First-principles data

Formula & System & Method & Remark & Hf 4f7/2 binding energy shift relative to the substrate peak [eV] \\
\hline
OH-terminated m-HfO$_2$($\bar{1}$11) (terminal OH: 2.3 nm⁻², bridging OH: 2.3 nm⁻²) & surface Hf atom (bonded to 6 O, and to N of the adsorbate; 1.8 Å below the adsorbate-free surface's top heavy atom; one of 2 alike) beside reacted Zr(NMe2)4 (split into C6H18N3Zr (on Hf and O) and C2H7N (with H from the slab, with no bond to the surface)), coverage 0.76 per nm² & PBEsol ΔSCF on r²SCAN+rVV10 geometries & its lab check passed, but had no case like this; other products may be lower; less sure for a transition metal in a compound & -0.07 \\